DFT results

[HSE06 hybrid DFT] PbTi3O7 (space group P21/m): birefringence at 193 nm from the HSE06 band structure = 0.389, 193 nm refractive index calculated with the HSE06 hybrid functional = 2.60
[HSE06 hybrid DFT] BaCrTeO6 (space group No. 5): birefringence at 193 nm from the HSE06 band structure = 0.134, 193 nm refractive index calculated with the HSE06 hybrid functional = 2.16
[HSE06 hybrid DFT] NaLaPt2O6 (space group R3): birefringence at 193 nm from the HSE06 band structure = 0.024, 193 nm refractive index calculated with the HSE06 hybrid functional = 2.71
[HSE06 hybrid DFT] ZrOS (space group No. 166): birefringence at 193 nm from the HSE06 band structure = 0.305, 193 nm refractive index calculated with the HSE06 hybrid functional = 2.28
[HSE06 hybrid DFT] BaNd2MnSeS4 (space group C2/m): birefringence at 193 nm from the HSE06 band structure = 0.066, 193 nm refractive index calculated with the HSE06 hybrid functional = 2.26